Computed values

Task: estimate the HSE06 result for trigonal CsKNa₂Te₂ (P-3m1, No. 164).
Answer: atomic volume 37.9 A^3/atom

Task: estimate the HSE06 result for the (001) surface of cubic NiSeS (P2₁3, No. 198) (14.2 Å film).
Answer: calculated bandgap energy 0.00 eV

Task: estimate the PET-OMat-S (machine-learned potential) result for a neutral Zr-on-Hf antisite (site 2 of 6) in Hf6ZrNbN8 (Cm) (48-atom cell, from the pure elements).
Answer: ΔEf -0.10 eV

Q: What does HSE06 give for monoclinic Ba₂SnSiS₆ (C2, No. 5)?
A: The calculated bandgap energy is 3.13 eV.

Q: What does SevenNet-0 (machine-learned potential) give for Y2SiS (I41/amd)?
A: The atomic volume is 23.2 A^3/atom.

Task: estimate the PBEsol result for Mo substituting for Mn in YMnGe (Pnma) (1 in 8).
Answer: unit-cell parameter a 6.976 angstrom, b-axis length 4.015 angstrom, unit-cell parameter c 7.971 angstrom, ⟨dNN⟩ (dopant site, 4-fold coordination) 2.626 angstrom and relative change in mean atomic volume 0.784 %

Q: What does HISS give for the (100) surface of orthorhombic Mn₃Ga₂Al (Cmmm, No. 65) (3.8 Å film) (remark: doubtful)?
A: The E_vac − EF is 4.13 eV.

Q: What does PBEsol give for the (100) surface of PdAg3 (Pmmn) (4.7 Å film)?
A: The DOS within ~0.2 eV of EF is 0.369 states/eV per atom.

Q: What does BEEF-vdW give for orthorhombic Ba₃Al₂Ge₂ (Immm, No. 71) (remark: doubtful: it includes the strain energy of another functional's geometry)?
A: The formation energy from the elements is -0.49 eV per atom.

Task: estimate the LDA result for rhombohedral Pb₃CdS₂Se₂ (R-3m, No. 166) (remark: doubtful).
Answer: me* 0.21 mₑ

Q: What does PBEsol give for substitutional Sn on the Al site in orthorhombic CuHg₂AlTe₄ (Pmn2₁, No. 31) (1 in 4) (remark: doubtful)?
A: The substitution energy is 1.12 eV.

Q: What does r2SCAN give for the neutral Rh vacancy (site 3 of 4) in tetragonal Ti₂MoRh₉ (P4/mmm, No. 123) (48-atom cell)?
A: The DOS within ~0.4 eV of EF is 0.712 states/eV per atom.

Q: What does HSE06 give for substitutional Au on the Ge site (4-fold site) in titanite-type CaGe₂O₅ (C2/c, No. 15) (1 in 8) (remark: doubtful: two programs disagree under PBEsol)?
A: The ⟨dNN⟩ (dopant site, 4-fold coordination) is 1.962 angstrom.

Q: What does optB88-vdW give for orthorhombic Cd₅ZnSe₅Te (Pmm2, No. 25)?
A: The calculated largest spacing between adjacent energy levels near the Fermi level is 0.276 eV and the calculated HOMO-LUMO gap is 0.276 eV.

Task: estimate the WC result for the (010) surface of monoclinic scandium(III) sulfide (Sc₂S₃) (C2/c, No. 15) (5.4 Å film).
Answer: electron affinity 3.77 eV

Task: estimate the MACE-MPA-0 (machine-learned potential) result for monoclinic Cu₃Pd₃In₂SnSb (Pm, No. 6).
Answer: K0 88 GPa

Task: estimate the mBEEF result for Br substituting for Te in Sc3PTe (P21/m) (1 in 6).
Answer: DOS within ~0.4 eV of EF 0.735 states/eV per atom

Q: What does HSE06 give for the (11-20) surface of hexagonal Sc₄InGaN₂ (P-6m2, No. 187) (4.8 Å film)?
A: The E_vac − EF is 3.15 eV.

Q: What does PBEsol give for substitutional Ga on the Mn site in rhombohedral AgMnSe₂ (R3m, No. 160) (1 in 7) (remark: not the ground state)?
A: The substitution energy is -0.32 eV.

Q: What does PBEsol give for tetragonal Sc₂HfNbGe₂ (P-4m2, No. 115)?
A: The atomic volume is 19.2 A^3/atom.

Q: What does r2SCAN give for a neutral N interstitial in C15 LuRh₂ (Fd-3m, No. 227) (24-atom cell)?
A: The DOS within ~0.4 eV of EF is 0.688 states/eV per atom.

Task: estimate the HSE06 result for the (110) surface of orthorhombic platinum digermanide (PtGe₂) (Pnnm, No. 58) (4.2 Å film).
Answer: calculated bandgap energy 0.00 eV
In the lab, bulk PtGe2 (Pnnm) shows a band gap of 0 eV (metallic, no gap).

Task: estimate the HSE06 result for substitutional Li on the Ga site (site 1 of 3) in tetragonal Sr₂Pd₃AuGa₄ (P-4m2, No. 115) (1 in 16).
Answer: DOS within ~0.4 eV of EF 0.409 states/eV per atom

Task: estimate the PET-MAD-S 1.6 (machine-learned potential) result for the (100) surface of Ca2Pd6Sb (C2/m) (14.2 Å film).
Answer: specific surface energy 1.19 J/m^2

Q: What does r2SCAN give for a neutral native P interstitial in rhombohedral Ga₄Al₃P₃As₄ (R3m, No. 160) (42-atom cell)?
A: The calculated HOMO-LUMO gap is 0.000 eV.

Task: estimate the rVV10 result for a nanosheet of rhombohedral La₂SeF₂Cl₂ (R-3m, No. 166) (2 layers).
Answer: electron affinity 4.27 eV

Task: estimate the PBEsol result for the (110) surface of cubic CsInBr₃ (Fm-3m, No. 225) (12.1 Å film).
Answer: specific surface energy 0.12 J/m^2

Q: What does SevenNet-l3i5+D3(BJ) (machine-learned potential) give for chalcopyrite AgAlS2 (I-42d)?
A: The polycrystalline shear modulus in the Voigt-Reuss-Hill approximation is 13.80 GPa, the Young's modulus (Voigt–Reuss–Hill average) is 38.91 GPa, the elastic stiffness coefficient c11 is 92.26 GPa, the elastic stiffness coefficient c12 is 67.37 GPa, the elastic stiffness coefficient c13 is 63.40 GPa and the elastic stiffness coefficient c33 is 79.27 GPa.

Task: estimate the PBEsol result for cubic Ta₆CrGa (Pm-3, No. 200).
Answer: formation energy from the elements -0.04 eV per atom

Task: estimate the rVV10 result for substitutional Ru on the Nb site in 1T-niobium disulfide (P-3m1, No. 164) (1 in 9).
Answer: substitution energy 1.68 eV

Q: What does HSE06 give for substitutional Re on the In site in NaCl-type indium monoselenide (1 in 16)?
A: The DOS within ~0.4 eV of EF is 0.338 states/eV per atom.

Q: What does r²SCAN+SOC give for the (100) surface of YAu (Cmcm) (11.1 Å film)?
A: The calculated bandgap energy is 0.00 eV.